Within r²SCAN+rVV10, tricarbonyl(cycloheptatriene)molybdenum adsorbed on a full inhibitor layer of aniline (bound by aniline + OH* → C6H6N* + H2O; 4.5 per nm²), less one molecule per cell, on amorphous Al2O3 with 7.2 OH per nm² (1.11 nm² cell) (remark: one patch of a glass that a learned potential made; the slab has a lower form) is found to have a minimum interatomic distance between Mo of the adsorbed molecule and H of the inhibitor layer of 3.15 Å, a height of the precursor Mo atom above the topmost heavy atom of the undisturbed layer of 2.7 Å and a Bader charge of the adsorbate of -0.01 e. MoO2Cl2 adsorbed on a full inhibitor layer of butylphosphonic acid (bound by BuPO3H2 → PC4H10O3* + ½ H2; 5.4 per nm²), less one molecule per cell, on bare W(110) surface (1.48 nm² surface unit cell) was studied in r²SCAN+rVV10 (remark: it binds more strongly between the inhibitors; the adsorbed precursor is ionized, so this holds only at about one per cell; the reference layer relaxed to a lower form), where its minimum interatomic distance between Mo of the adsorbed molecule and H of the inhibitor layer equals 2.99 Å, its height of the precursor Mo atom above the topmost heavy atom of the undisturbed layer equals -0.1 Å and its Bader charge of the adsorbate equals -0.75 e. MoCl5 adsorbed on a full inhibitor layer of 1-hexyne (bound by BuCCH → C6H9* + ½ H2; 5.9 per nm²) on bare Mo(110) surface (1.54 nm² surface unit cell) was studied in r²SCAN+rVV10 (remark: the adsorbed precursor is ionized, so this holds only at about one per cell), where its minimum interatomic distance between Mo of the adsorbed molecule and H of the inhibitor layer equals 3.18 Å, its height of the precursor Mo atom above the topmost heavy atom of the undisturbed layer equals 2.8 Å and its Bader charge of the adsorbate equals -0.51 e. Within r²SCAN+rVV10, MoO2Cl2 adsorbed on a full inhibitor layer of (dimethylamino)trimethylsilane (bound by SiMe3(NMe2) + H* → SiC3H9* + C2H7N; 3.0 per nm²) on hydroxylated monoclinic ZrO2(-111), with 4.5 bridging OH per nm² (1.33 nm² cell) is found to have a minimum interatomic distance between Mo of the adsorbed molecule and H of the inhibitor layer of 3.13 Å, a height of the precursor Mo atom above the topmost heavy atom of the undisturbed layer of 2.3 Å and a Bader charge of the adsorbate of -0.01 e. MoO2Br2 adsorbed on a full inhibitor layer of acetylacetone (enol) (bound by Hacac → C5H7O2* + ½ H2; 3.4 per nm²), less one molecule per cell, on clean TiN(100) surface (1.78 nm² surface unit cell) was studied in r²SCAN+rVV10 (remark: the adsorbed precursor is ionized, so this holds only at about one per cell), where its minimum interatomic distance between Mo of the adsorbed molecule and H of the inhibitor layer equals 2.98 Å, its height of the precursor Mo atom above the topmost heavy atom of the undisturbed layer equals 1.6 Å and its Bader charge of the adsorbate equals -0.73 e. Within r²SCAN+rVV10, MoCl5 adsorbed on a full inhibitor layer of acetic acid (bound by AcOH → C2H3O2* + H*; 3.2 per nm²), less one molecule per cell, on bare C54 TiSi2(001) surface (1.57 nm² surface unit cell) (remark: the slab has a lower form) is found to have a minimum interatomic distance between Mo of the adsorbed molecule and H of the inhibitor layer of 1.80 Å, a shortest distance from the molecule's Cl to the surface's Ti of 2.42 Å, a height of the precursor Mo atom above the topmost heavy atom of the undisturbed layer of -1.7 Å and a Bader charge of the adsorbate of -1.49 e. Within r²SCAN+rVV10, MoO2Cl2 adsorbed on a full inhibitor layer of (dimethylamino)trimethylsilane (bound by SiMe3(NMe2) + H* → SiC3H9* + C2H7N; 2.7 per nm²) on a-WO3 surface (4.1 OH nm⁻²) representing the native oxide of tungsten (1.46 nm² surface unit cell) (remark: one patch of a glass that a learned potential made) is found to have a minimum interatomic distance between Mo of the adsorbed molecule and H of the inhibitor layer of 3.17 Å, a height of the precursor Mo atom above the topmost heavy atom of the undisturbed layer of 0.6 Å and a Bader charge of the adsorbate of -0.01 e. Within r²SCAN+rVV10, MoO2Cl2 adsorbed on a full inhibitor layer of ethanol (bound by EtOH → C2H5O* + ½ H2; 5.7 per nm²) on bare Ru(0001) surface (1.57 nm² surface unit cell) (remark: the adsorbed precursor is ionized, so this holds only at about one per cell) is found to have a minimum interatomic distance between Mo of the adsorbed molecule and H of the inhibitor layer of 3.18 Å, a height of the precursor Mo atom above the topmost heavy atom of the undisturbed layer of 2.0 Å and a Bader charge of the adsorbate of -0.44 e.